When Ga substituting for one Si atom in the top layer of Si/Ti-terminated TiSi(210) (lattice constants b < c < a) is calculated with RPBE on rescaled rev-vdW-DF2 geometries (remark: the same calculation in rev-vdW-DF2 missed its lab check on pure metals), the E_subst for Ga replacing Si, with μ(Ga) = E(GaH3, gas) − (3/2)E(H2, gas) and μ(Si) = E(solid Si) per atom is -0.60 eV and the energy of the impurity at this site relative to the same kind of site 5.0 Å deep (negative means more stable here) is -0.10 eV.
When Ag substituted at the Pd position in non-crystalline Pd80Si20 (averaged over sites) is calculated with r²SCAN (remark: not checked against measurements; a learned potential made the glass), the substitution energy with bulk Ag and bulk Pd as reference states is 0.58 eV.
We ran RPBE on r2SCAN geometries on Ge substituted at the Ta position in non-crystalline Ta50C25N25 (averaged over sites) (remark: not checked against measurements; a learned potential made the glass) and found that its substitution energy with bulk Ge and bulk Ta as reference states is 2.78 eV.
When a single Hf-for-Ti substitution 2.8 Å deep in the Si/Ti-terminated C54-TiSi2(131) slab (lattice parameters a < b < c) is calculated with BEEF-vdW on rescaled rev-vdW-DF2 geometries (remark: the same calculation in rev-vdW-DF2 missed its lab check on pure metals), the substitution energy of Hf for Ti relative to bulk Hf and bulk Ti is 0.35 eV and the energy of the impurity at this site relative to the same kind of site 4.6 Å deep (negative means more stable here) is -0.03 eV.